First-principles data

6L WS₂ stacked AbA CaC AbA CaC AbA BcB (stacking sequence read from the bottom up, capital letters denote anions) was studied in LDA (remark: not checked against measurements), where its perpendicular separation of neighbouring atomic planes across the gap between layers 1 and 2 from the bottom equals 2.936 Å, its perpendicular separation of neighbouring atomic planes across the gap between layers 2 and 3 from the bottom equals 2.942 Å, its perpendicular separation of neighbouring atomic planes across the gap between layers 3 and 4 from the bottom equals 2.944 Å, its perpendicular separation of neighbouring atomic planes across the gap between layers 4 and 5 from the bottom equals 2.942 Å and its perpendicular separation of neighbouring atomic planes across the gap between layers 5 and 6 from the bottom equals 2.934 Å.
Within r2SCAN+rVV10, Re adatom on a free-standing GaS monolayer containing a single top-layer S vacancy (at the transition state for crossing the sheet) (remark: the top is a crossing of two electronic states; the highest hop lies on one face, not in the crossing) is found to have a ΔE_def(sheet) of 0.94 eV.
The etch step *OH + *OH → *O + H2O(g) (H2O forming from OH and a neighbouring OH; once the site has reacted with 2 HF) on pristine (1-102) facet of α-Al₂O₃ (in-plane cell area of 1.22 nm²) was studied in transition-state theory on RPBE//r2SCAN+rVV10 (remark: not checked against measurements; the initial surface may have a lower form; the products lie above the transition state), where its base-10 logarithm of the rate constant k (s⁻¹) for crossing the activation barrier at 25 °C equals -7.7, its base-10 logarithm of the rate constant k (s⁻¹) for crossing the activation barrier at 250 °C equals 1.5 and its base-10 logarithm of the rate constant k (s⁻¹) for crossing the activation barrier at 600 °C equals 6.4.
The reaction Zn-O + H2 → Zn-H + H-O of one molecule with one Zn-O bond in amorphous ZnSnO3 (at one 1.99 Å bond picked as typical, with the attacked Zn bonded to 4 O, and the leaving O to 4 Zn at angles of 90°, 109° and 113° to the bond) was studied in r2SCAN+rVV10 (remark: a learned potential made the glass; other bonds change too; reducing the cations instead may be far more favourable), where its zero-point contribution to the energy of reaction (referenced to the isolated molecule and pristine glass) equals 0.25 eV.
Al on Sc's site next to F on O's site in cubic Sc2O3 in Ia-3 (in its lowest form at each charge) was studied in HSE (remark: the supercell may bias an open shell's anisotropy; not checked against measurements), where its minimum principal component of the elastic dipole tensor for q = 0 (positive = expansive) equals -8.5 eV, its median of the three elastic dipole tensor eigenvalues for the defect with charge 0 (positive when the crystal tends to expand) equals -5.3 eV and its largest principal value of the elastic dipole tensor in charge state 0 (positive for lattice expansion) equals -4.5 eV.
Within r²SCAN, C on As's site next to interstitial H in zinc-blende AlAs in F-43m (charge 0, C3v symmetry, local vibrational mode: the 4th highest of 9) is found to have a vibrational frequency in the harmonic approximation of 488 cm^-1, a harmonic LVM frequency ω after D-for-H substitution at the defect of 479 cm^-1 and a harmonic frequency with ¹³C substituted for ¹²C at the defect C atom of 478 cm^-1.
Within r²SCAN, a Ga atom (bonded to 4 O; 3.51 Å from the defect) at an O vacancy (charge +2; the missing O was bonded to 2 In, 1 Ga and 1 Zn; nearest metals Ga at 1.6 Å, Zn at 1.9 Å, In at 2.5 Å, In at 2.7 Å and In at 3.3 Å) in non-crystalline In–Ga–Zn oxide with [In]:[Ga]:[Zn] = 2:1:2 (remark: such values missed their lab check; a learned potential made the glass; includes a lasting rearrangement of the glass) is found to have a ⁷¹Ga quadrupole coupling constant (C_Q) of -8.8 MHz and a quadrupolar asymmetry parameter η_Q of 0.70.
A Cl atom (in AlCl2; bonded to Al) of the adsorbed product of the step AlCl3 → AlCl2* + Cl* on clean Pt(111) surface (areal coverage of 0.94 per square nanometer) was studied in PBEsol ΔSCF on r2SCAN+rVV10 geometries (remark: not checked against measurements; the program warned about the relaxation's electronic state; the product may have lower forms), where its Cl 2p3/2 binding energy shift relative to Cl bonded to Al in gas-phase AlCl₃ (work function of the adsorbate-free surface added) equals -2.40 eV.
Within r2SCAN+rVV10//rev-vdW-DF2, solid Ca(C13H22N)2 (C13H22N has SMILES Cc1c(C)c(CCN(C)C)[c-](C)c1C) (molecular crystal, space group R-3c, 6 formula units per primitive cell, hypothetical packing copied from the Ba analogue) (remark: the same calculation in rev-vdW-DF2 missed its lab check on differences between like compounds) is found to have a static-lattice sublimation energy of 164.4 kJ/mol and a heat of sublimation at 298 K (approximated as static energy − 2RT) of 159.5 kJ/mol.
Within optB88-vdW on rev-vdW-DF2 geometries, an ordered monolayer of the alcohol C10H5F17O (R-OH → RO* + ½ H2, R = 1H,1H,2H,2H-perfluorodecyl) on bare Ir(111) surface (3.14 molecules/nm², 2 per cell) (remark: not checked against measurements; a thicker slab probably binds a little more strongly) is found to have a reaction energy per molecule relative to the uncoated surface and gas-phase molecules (negative = favorable) of -1.13 eV.
(001)-oriented polar orthorhombic HfO₂ (space group Pca2_1) between short-circuited titanium-terminated TiN(111) electrodes (8 cation planes thick, rock-salt TiN strained to fit the film, abrupt single-domain model, polarization counted from cubic fluorite, with 1/2 O added and 1/2 H added for each outermost cation at its top interface, polarized toward the top interface, at the interface that the polarization points away from) was studied in r2SCAN+rVV10 (remark: not checked against measurements), where its N_contacts/A for O(film)–Ti(electrode) equals 22.9 per nm², its minimum d(O–Ti) across the interface (film O, electrode Ti) equals 2.07 Å, its interatomic distance averaged over O(film)···Ti(electrode) contacts equals 2.16 Å, its N_contacts/A for Hf(film)–Ti(electrode) equals 28.0 per nm², its minimum d(Hf–Ti) across the interface (film Hf, electrode Ti) equals 2.93 Å and its interatomic distance averaged over Hf(film)···Ti(electrode) contacts equals 3.45 Å.
The reaction Ga-O + HBr → Ga-Br + H-O of one molecule with one Ga-O bond in Ga₂O₃ (amorphous) (one scissile bond of 1.96 Å selected for a low-lying transition state, with 5 O around the target Ga and 3 Ga around the leaving O, whose other bonds are at 95° and 106° to it) was studied in r2SCAN+rVV10 (remark: a learned potential made the glass; the molecule falls apart with no barrier), where its calculated cell bandgap at the Γ point after the reaction equals 2.23 eV.
Within r2SCAN+rVV10, the reaction Si-Si + HCl → Si-Cl + H-Si of one molecule with one Si-Si bond in amorphous SiO_x (x = 1.75) in a supercell of composition Si₄₀O₇₀ (at one 2.29 Å bond picked as typical, with the attacked Si bonded to 3 O and 1 Si, and the leaving Si to 3 O and 1 Si at angles of 108°, 109° and 111° to the bond, before the molecule comes) (remark: the glass is a bond-switching model) is found to have a Bader effective charge of the Si being attacked of 2.38 e and a leaving Si Bader charge of 2.56 e.
Ti substituting for W at the coincidence interface of tetragonal WSi2(110) with Si-terminated 3C-SiC(111) (one solute atom per 0.71 nm², matched at 4:9 surface cells, rotated by 0.2°, SiC strained by -1.7% and -2.5%) was studied in r²SCAN (remark: not checked against measurements; an idealized interface, with no sites tried inside the SiC), where its segregation energy at the most stable site, relative to a substitutional site in bulk WSi₂ (negative = favorable segregation) equals -0.38 eV.
The Hf_Si-P_Si associate in beta-Si₃N₄ (charge +1, atom: P with 4 N at 1.60 to 1.66 Å, part of the defect) was studied in r²SCAN, where its ground-state Bader charge of P equals 3.49 e.
Within r²SCAN, a Ga atom (bonded to 4 O; to 6 O without the defect; 2.04 Å from the defect) at an O vacancy (charge +2; the missing O was bonded to 2 In and 1 Ga; nearest metals Ga at 2.0 Å, In at 2.5 Å, In at 3.0 Å, In at 3.2 Å and Ga at 3.4 Å) in amorphous In-Ga-O with In:Ga = 3:1 (remark: not checked against measurements; a learned potential made the glass; includes a lasting rearrangement of the glass; without the cell's charged background, about 0.2 eV higher per unit of positive charge; with the core hole its sign may differ) is found to have an initial-state Ga 1s core-level shift (CLS) from the mean Ga binding energy in the defect-free film of 0.06 eV and an initial-state ΔBE(Ga 1s) vs. the same atom without the defect of 0.04 eV.